DFT results

InBPSb (space group R3m, no. 160) by vdW-DF-cx → density of states within about 0.2 eV of the Fermi level 0.235 states/eV per atom